Crystal  Space group  Functional  Result
Nb7Ru6B8  P6/m  DFT (r2SCAN)  lowest of the three principal unscreened plasma energies 1.71 eV
Cu2Ge  I4/mmm  DFT (r2SCAN)  lowest of the three principal unscreened plasma energies 6.92 eV; position of the lowest plasmon resonance 17.87 eV
hcp Ir  P63/mmc  DFT (r2SCAN)  lowest of the three principal unscreened plasma energies 8.79 eV; position of the lowest plasmon resonance 7.89 eV
Rh2Si  Pnma  DFT (r2SCAN)  lowest of the three principal unscreened plasma energies 2.89 eV
dimolybdenum nitride  Pbcn  DFT (r2SCAN)  lowest of the three principal unscreened plasma energies 2.99 eV; position of the lowest plasmon resonance 23.16 eV
NbRuB  Pmma  DFT (r2SCAN)  lowest of the three principal unscreened plasma energies 1.97 eV
FeIr3Al4  P4/mmm  DFT (r2SCAN)  lowest of the three principal unscreened plasma energies 4.09 eV; position of the lowest plasmon resonance 23.49 eV; width of the hyperbolic region 0.00 eV
MnFeSi4  P4/mmm  DFT (r2SCAN)  lowest of the three principal unscreened plasma energies 1.80 eV; position of the lowest plasmon resonance 21.14 eV; width of the hyperbolic region 0.00 eV
Pt3B  P2221  DFT (r2SCAN)  lowest of the three principal unscreened plasma energies 3.81 eV; position of the lowest plasmon resonance 22.80 eV
Tc2P3  C2/m  DFT (r2SCAN)  lowest of the three principal unscreened plasma energies 1.77 eV
Pt5Ge  C2/m  DFT (r2SCAN)  lowest of the three principal unscreened plasma energies 3.81 eV; position of the lowest plasmon resonance 23.67 eV
Fe2AlSi  P4/mmm  DFT (r2SCAN)  lowest of the three principal unscreened plasma energies 4.80 eV; position of the lowest plasmon resonance 23.10 eV; width of the hyperbolic region 0.00 eV
Ni3Ir2  R-3m  DFT (r2SCAN)  lowest of the three principal unscreened plasma energies 5.30 eV; position of the lowest plasmon resonance 21.58 eV
LaPt6B2  P6/mmm  DFT (r2SCAN)  lowest of the three principal unscreened plasma energies 4.62 eV; position of the lowest plasmon resonance 22.06 eV; width of the hyperbolic region 0.00 eV
Fe4CoB2P  I4/mcm  DFT (r2SCAN)  lowest of the three principal unscreened plasma energies 3.40 eV; position of the lowest plasmon resonance 23.59 eV; width of the hyperbolic region 0.00 eV